Simulation summary

[PBEsol on HSE06 geometries] HfZrO₄ (HZO) (space group Pc, No. 7), point defect Oᵢ, polar orthorhombic phase, Hf and Zr in alternate (001) planes, charge -1, spin 1/2, about C1 symmetry, nucleus: O with 1 O at 2.00 Å, 2 Zr at 2.07 to 2.09 Å and 1 Hf at 2.33 Å, part of the defect, 2.0 Å from the atom with the most spin (remark: this charge is never the stable one): isotropic ¹⁷O hyperfine coupling a = -62.8 MHz, axial ¹⁷O hyperfine coupling b (A∥ = a + 2b) = -57.4 MHz, quadrupole coupling eQVzz/h of ¹⁷O = -5.84 MHz, net spin on the atom (in its Voronoi cell) = 0.364 electrons
[HSE06] α-quartz silica (space group P3₂21, No. 154), Al_Si-Hᵢ associate, charge +1, spin 1/2, about C1 symmetry, nucleus: O with 1 Si at 1.67 Å and 1 Al at 1.76 Å, with the most spin (remark: HSE06, which gave the structure, may spread the hole too far): isotropic ¹⁷O hyperfine coupling a = -37.8 MHz, axial ¹⁷O hyperfine coupling b (A∥ = a + 2b) = -93.3 MHz, quadrupole coupling eQVzz/h of ¹⁷O = -9.36 MHz, field-gradient asymmetry η = 0.81, net spin on the atom (in its Voronoi cell) = 0.594 electrons, net s spin on the atom (in its PAW sphere) = 0.009 electrons